HSE predicts that B on Dy's site in Dy2O3 (Ia-3) (site 8a at 0 0 0) (remark: 4f levels left out) has a (4+/3+) charge transition level above the VBM of 0.68 eV, a (4+/3+) charge transition level below the CBM of 4.80 eV, a (+/0) charge transition level above the VBM of 0.96 eV, a donor ionization energy (+/0) of 4.52 eV, an acceptor ionization energy (0/-) of 5.11 eV and a (0/-) charge transition level below the CBM of 0.37 eV.